Computed values

Compound	Case	Theory	Remark	Result
surface reaction Ti(CH₃)Cl₃(ads) + SiH₃(ads) → Ti(CH₃)Cl₂(ads) + SiH₃Cl(ads) on Si-terminated C54 TiSi₂(111)	-	harmonic transition-state theory on RPBE//rev-vdW-DF2	a pose that displaces a surface atom is lower; a pose with a barely broken bond is lower	log10(k_rev/s⁻¹) at 300 °C, per site at unit coverages 4.8
SiBr(CH₃)₃* → Si(CH₃)₃* + Br* on Mo(110)	-	harmonic transition-state theory on RPBE//rev-vdW-DF2	-	log10(k_rev/s⁻¹) at 300 °C, per site at unit coverages -0.9; log10 of the reactive sticking coefficient at 300 °C -9.1
the reaction Ru(EtCp)(dmpd)* + O* → Ru(CH3C(CH)CHC(CH2)CH3)(EtCp)* + OH* on Ru(0001)	dmpd: 2,4-dimethylpentadienyl	harmonic transition-state theory on rev-vdW-DF2	this method missed its lab check on barriers	log10(k_rev/s⁻¹) at 300 °C, per site at unit coverages -15.3